Simulation summary

Q: What does mBEEF give for a (11$\bar{2}$0) slab of rhombohedral LaYSeS [R3m] (12.1 Å thick)?
A: The electron work function is 2.46 eV.

Task: estimate the revM11 result for a N$_\text{O}$ center (4-fold site) in trigonal RbCrS$_{2}$O$_{8}$ [P$\bar{3}$] (on 1 of 24 sublattice sites) (remark: doubtful).
Answer: calculated largest spacing between adjacent energy levels near the Fermi level 8.715 eV, calculated HOMO-LUMO gap 8.715 eV, net spin magnetisation per cell 8 μB and max. atomic spin moment m$_{s}$ 2.904 μB

Task: estimate the HSE06 hybrid DFT result for a (010)-oriented slab of Sc$_{5}$HfZn$_{6}$ (approximately 14 Å thick, {110} in cubic notation, with yttrium replacing the outermost scandium).
Answer: electron work function 3.22 eV

Q: What does vdW-DF-cx give for a (10$\bar{1}$0) slab of hexagonal Pd$_{6}$Sn$_{2}$Si [P$\bar{6}$2m] (12.0 Å thick)?
A: The average DOS within approximately ±0.2 eV of the Fermi level is 0.313 states/eV per atom.

Task: estimate the SCAN+rVV10 result for a neutral Ta$_\text{Nb}$ center in rhombohedral Ca$_{3}$TaNb$_{3}$N$_{8}$ [R$\bar{3}$m] (cell size N$_{atoms}$ = 30).
Answer: average DOS within approximately ±0.4 eV of the Fermi level 0.239 states/eV per atom

Q: What does DFT (PBEsol) give for the (101) surface of U2SbN2 [I4/mmm] (7.3 Å film)?
A: The magnetic moment is 0.60 μB per atom.

Task: estimate the HSE06 hybrid DFT result for orthorhombic BeCd$_{3}$Te$_{2}$Se$_{2}$ [Cmm2].
Answer: bulk modulus B$_{0}$ 50 GPa

Q: What does N12 give for a neutral v$_\text{Mo}$ center in tetragonal Ti$_{4}$MoNi [P4/mmm] (cell size N$_{atoms}$ = 24)?
A: The average DOS within approximately ±0.4 eV of the Fermi level is 1.369 states/eV per atom.

Task: estimate the r2SCAN meta-GGA result for a (110) slab of tetragonal Sc$_{2}$ZrPd$_{3}$ [P4/mmm] (9.1 Å thick).
Answer: surface energy 1.31 J/m²

Task: estimate the HSE06 hybrid DFT result for a free-standing 2D crystal of rhombohedral CaTlTeI [R3m] (number of layers: 2) (remark: doubtful).
Answer: electron affinity χ 5.26 eV

Q: What does r2SCAN meta-GGA give for the (110) surface of Ta2MoGa [P4/mmm] (9.4 Å film)?
A: The average DOS within approximately ±0.2 eV of the Fermi level is 0.686 states/eV per atom.

Q: What does r2SCAN meta-GGA give for a (101) slab of tetragonal Zr$_{3}$RuFe$_{2}$ [P4/mmm] (6.0 Å thick)?
A: The magnetic moment is 0.53 μB per atom.